First-principles data

## InGaZnO$_{4}$ quenched into the amorphous state at 3 K ps⁻¹, Ga atom (bonded to 4 O at 1.80 to 1.90 Å) (the lower in coupling of 2 such), quenched sample no. 1, free of defects
r2SCAN with semicore states results
remark: such values missed their lab check; a learned potential made the glass
quadrupole coupling C_Q of ⁷¹Ga: 14.8 MHz